r2SCAN meta-GGA predicts that SrLuCuSe3 [Cmcm] has a formation energy per atom of -1.8 eV/atom.
HISS predicts that Hf4CN3 [P-3m1] (on the lattice of Nb4CN3) has a D(E) averaged from about 0.2 eV below to about 0.2 eV above EF of 0.187 states/eV per atom.
r2SCAN meta-GGA predicts that Al4NP2As [Pmm2] (remark: doubtful) has a low-frequency dielectric constant of 11.
GGA-PBEsol gives LiTl2AlF6 [Fm-3m] a formation energy per atom of -2.7 eV/atom.
r2SCAN meta-GGA predicts that RuPt3 [Pm-3m] has a D(E) averaged from about 0.2 eV below to about 0.2 eV above EF of 1.450 states/eV per atom, an avg. Fermi velocity vF of 3.474 10⁵ m/s, an orientationally averaged unscreened plasma frequency of 7.654 eV and a ⟨ρλ⟩ (orientational average) of 4.413 10⁻¹⁶ Ω m².
r2SCAN meta-GGA predicts that W2AlC [P63/mmc] ((10-10) biaxial strain, ε = -0.75%) has a cell volume per atom of 13 Å3/atom.
HSE12 predicts that VGa [Cmcm] has a cell volume per atom of 14 Å3/atom.
r2SCAN meta-GGA gives KIF2 [P63/mmc] (+1.5% biaxial strain in the (10-10) plane) a strain-induced change in total energy of 1.037 meV per atom and a mean biaxial stress (tension positive) of 0.421 GPa.
HSE06 hybrid DFT gives Y6InBiO2 [Fm-3m] (+0.5% uniaxial strain parallel to [110]) a D(E) averaged from about 0.2 eV below to about 0.2 eV above EF of 0.803 states/eV per atom, a strain-induced change in total energy of 0.134 meV per atom and a stress along the uniaxial loading direction (positive for tension) of 0.334 GPa.
HSE06 hybrid DFT predicts that Hf4PdZn [Cmmm] (remark: without LO-TO splitting) has a top zone-centre optical mode of 173 1/cm.
DFT-LDA gives Co2FeAl [Fm-3m] (-3.6% uniaxial strain along [001]) a magnetic moment of 1.2 μB per atom. As measured, unstrained Co2FeAl (Fm-3m) has a saturation moment per atom of 1.38 μB (at 4.2 or 5 K).
GGA-PBEsol predicts that La4Se3O [Pm-3m] has a calculated density of 6.676 g cm⁻³, a mean nearest-neighbour distance of 2.929 angstrom, an a-axis lattice constant of 5.859 angstrom, a mean Se–neighbor distance (6 nearest neighbors) of 2.929 angstrom and a mean O–neighbor distance (6 nearest neighbors) of 2.929 angstrom.